* Bi1 Sc4 Se3 (space group Pmmm, orthorhombic): r²SCAN calculated density 5.88 g/cc, ΔE vs. competing phases 67 meV/atom, cohesion energy 4.76 eV/atom, density of states at the Fermi level 0.60 per eV per atom
* SrAuIn2 (space group Cmcm): r²SCAN calculated density 8.37 g/cc, cohesion energy 3.14 eV/atom, density of states at the Fermi level 0.31 per eV per atom
* Ba3Sc4O9 (space group R-3): r²SCAN calculated density 5.30 g/cc, ΔE vs. competing phases -15 meV/atom, cohesion energy 6.51 eV/atom
* Sn5S6 (space group C2/m): HSE06+D3 calculated density 5.08 g/cc, ΔE vs. competing phases 117 meV/atom
* Sn4 Zr5 (space group P63/mcm, hexagonal): r²SCAN+rVV10 calculated density 7.77 g/cc, ΔE vs. competing phases -41 meV/atom, cohesion energy 5.56 eV/atom, density of states at the Fermi level 0.47 per eV per atom
* scheelite-type BaMoO4 (space group I41/a): r²SCAN+U+rVV10 calculated density 5.00 g/cc, ΔE vs. competing phases -89 meV/atom; vs lab value: density 4.975 g/cm³ (scheelite)
* Al1 Cu1 Pd2 (space group Fm-3m, cubic): r²SCAN calculated density 9.28 g/cc, ΔE vs. competing phases 13 meV/atom, cohesion energy 4.55 eV/atom, density of states at the Fermi level 0.39 per eV per atom
* Hf4Nb4C3N (space group Pm), no spin: r²SCAN calculated density 10.54 g/cc, cohesion energy 7.35 eV/atom, density of states at the Fermi level 0.422 per eV per atom
* GaSiSe3 (space group P-31m): r²SCAN+rVV10 calculated density 4.82 g/cc, ΔE vs. competing phases 58 meV/atom, cohesion energy 3.71 eV/atom
* ReBe8Sn3Si4P16 (space group I-4): r²SCAN calculated density 3.52 g/cc, ΔE vs. competing phases 91 meV/atom, cohesion energy 4.06 eV/atom
* Cu1 Nd5 Te4 (space group I4/m, tetragonal): r²SCAN+rVV10 calculated density 7.04 g/cc, ΔE vs. competing phases 20 meV/atom, density of states at the Fermi level 0.38 per eV per atom
* Y2ZrN3 (space group P-3m1): r²SCAN calculated density 6.33 g/cc, ΔE vs. competing phases 6 meV/atom, cohesion energy 6.68 eV/atom, density of states at the Fermi level 0.17 per eV per atom
* Hg3 Ho2 Pb3 (space group Pmmm, orthorhombic): r²SCAN calculated density 12.65 g/cc, ΔE vs. competing phases 4 meV/atom, density of states at the Fermi level 0.46 per eV per atom
* Cd1 S2 Y4 (space group Cmcm, orthorhombic): r²SCAN+rVV10 calculated density 5.09 g/cc, ΔE vs. competing phases 2 meV/atom, cohesion energy 5.01 eV/atom, density of states at the Fermi level 0.69 per eV per atom
* Ca1 Cu4 La1 (space group Imm2, orthorhombic), treated as non-magnetic: r²SCAN calculated density 6.28 g/cc, cohesion energy 3.74 eV/atom, density of states at the Fermi level 0.541 per eV per atom
* Ca1 Ni1 Si1 (space group Pnma, orthorhombic): r²SCAN calculated density 4.15 g/cc, ΔE vs. competing phases 84 meV/atom, cohesion energy 4.31 eV/atom, density of states at the Fermi level 0.58 per eV per atom